Calculated properties

Calculations on Tl4Bi3Cu3O8 in P1 with r2SCAN+rVV10 yield an enthalpy of formation of -0.8 eV atom⁻¹.
With DFT (PBEsol), we obtain for Dy₂SiTe in Pm an enthalpy of formation of -1.1 eV atom⁻¹.
Calculations on ThTc₂Si₂ in I4/mmm with DFT (PBE) yield an enthalpy of formation of -0.7 eV atom⁻¹.
With r2SCAN+rVV10, we obtain for MnSnO2(OH)2 in Pc an enthalpy of formation of -1.6 eV atom⁻¹.
Calculations on Sr₃Ga₂N₄ in Pnna with HSE06 hybrid DFT yield an enthalpy of formation of -0.6 eV atom⁻¹.
With r2SCAN meta-GGA, we obtain for Sm₃AlC in Pm-3m an enthalpy of formation of -0.4 eV atom⁻¹.
Calculations on Li3CrTcO5 in P1 with r2SCAN+rVV10 yield an enthalpy of formation of -2.2 eV atom⁻¹.
With r2SCANh, we obtain for Pb₂ZrSnO₆ in R3m an enthalpy of formation of -2.2 eV atom⁻¹.